DFT results

According to r²SCAN, an In atom (with a share of the trapped electrons; neighbours O at 2.08, 2.11 and 2.18 Å; nearest metal In at 2.96 Å; 1.5 Å from the defect) at an O vacancy (charge 0; the missing O was bonded to 3 In; nearest metals In at 1.5 Å, In at 2.2 Å, In at 2.6 Å, In at 3.5 Å and Zn at 3.5 Å) in amorphous indium gallium zinc oxide with an atomic ratio of In:Ga:Zn = 5:1:6 (remark: a learned potential made the glass; includes a lasting rearrangement of the glass) has an additional s electron count in the atom's sphere compared with its defect-free value of 0.14.
According to r²SCAN, a Ga atom (with a share of the trapped electrons; neighbours O at 1.94, 1.95, 2.03 and 2.05 Å; nearest metal Ga at 2.47 Å; 2.64 Å from the defect) at interstitial H (charge -1; as a hydroxyl; nearest metals Zn at 2.4 Å, Zn at 2.5 Å, Ga at 2.6 Å, Zn at 2.7 Å and Ga at 2.9 Å) in amorphous gallium-zinc oxide (1:1 Ga:Zn) (remark: a learned potential made the glass; metals trap two of the electrons) has an additional s electron count in the atom's sphere compared with its defect-free value of 0.06.
At the r²SCAN level, an In atom (with a share of the trapped electrons; neighbours O at 2.17, 2.19, 2.24 and 2.30 Å; nearest metal In at 2.86 Å; 5.88 Å from the defect) at interstitial H (charge -1; as a hydroxyl; nearest metals In at 2.6 Å, In at 2.6 Å, In at 2.8 Å, In at 2.9 Å and In at 3.3 Å) in amorphous indium-gallium oxide (2:1 In:Ga) (remark: a learned potential made the glass; metals trap two of the electrons, and in HSE06 such forms are almost never as stable as charge +1) shows an additional s electron count in the atom's sphere compared with its defect-free value of 0.10.
At the r²SCAN level, a Ga atom (with a share of the trapped electrons; neighbours O at 1.84, 1.90 and 2.02 Å; nearest metal Zn at 2.50 Å; 1.49 Å from the defect) at an O vacancy (charge 0; the missing O was bonded to 1 In, 1 Ga and 2 Zn; nearest metals Ga at 1.5 Å, Zn at 1.7 Å, Zn at 2.1 Å, In at 2.4 Å and Zn at 3.4 Å) in amorphous indium gallium zinc oxide with an atomic ratio of In:Ga:Zn = 4:2:3 (remark: a learned potential made the glass) shows an additional s electron count in the atom's sphere compared with its defect-free value of 0.11.
At the r²SCAN level, an In atom (with a share of the trapped electrons; neighbours O at 2.09, 2.13, 2.30 and 2.39 Å; nearest metal Zn at 2.49 Å; 4.04 Å from the defect) at interstitial H (charge -1; as a hydroxyl; nearest metals In at 2.3 Å, In at 2.5 Å, Zn at 2.5 Å, Zn at 2.6 Å and Zn at 2.7 Å) in amorphous indium gallium zinc oxide with an atomic ratio of In:Ga:Zn = 2:1:3 (remark: a learned potential made the glass; metals trap two of the electrons, and in HSE06 such forms are almost never as stable as charge +1) shows an additional s electron count in the atom's sphere compared with its defect-free value of 0.14.
According to r²SCAN, a Zn atom (with a share of the trapped electrons; neighbours O at 1.96, 1.97 and 2.18 Å; nearest metal Zn at 2.51 Å; 1.55 Å from the defect) at an O vacancy with one H 2.1 Å away (charge -1; as H on metal; the missing O was bonded to 1 In and 3 Zn; the metals nearest to the vacant site are Zn at 1.6 Å, Zn at 1.9 Å, In at 2.0 Å, Zn at 2.7 Å and Zn at 3.3 Å) in amorphous indium gallium zinc oxide with an atomic ratio of In:Ga:Zn = 3:1:1 (remark: a learned potential made the glass; it may ionize in a larger cell; metals trap two of the electrons, and in HSE06 such forms are almost never as stable as charge +1) has an additional s electron count in the atom's sphere compared with its defect-free value of 0.10.
According to r²SCAN, an In atom (with a share of the trapped electrons; neighbours O at 2.16, 2.16, 2.26, 2.37 and 2.58 Å; nearest metal In at 2.86 Å; 3.84 Å from the defect) at interstitial H (charge -1; as a hydroxyl; nearest metals In at 2.4 Å, In at 2.5 Å, In at 2.7 Å, In at 2.9 Å and In at 2.9 Å) in amorphous form of In2O3 (remark: a learned potential made the glass; it may ionize in a larger cell; metals trap two of the electrons, and in HSE06 such forms are almost never as stable as charge +1; includes a lasting rearrangement of the glass) has an additional s electron count in the atom's sphere compared with its defect-free value of 0.13.
According to r²SCAN, an In atom (with a share of the trapped electrons; neighbours O at 2.08, 2.16 and 2.24 Å; nearest metal Zn at 2.68 Å; 1.25 Å from the defect) at an O vacancy (charge 0; the missing O was bonded to 2 In and 2 Zn; nearest metals In at 1.2 Å, Zn at 2.0 Å, In at 2.5 Å, Zn at 2.7 Å and Zn at 3.6 Å) in amorphous indium-zinc oxide (1:5 In:Zn) (remark: a learned potential made the glass) has an additional s electron count in the atom's sphere compared with its defect-free value of 0.20.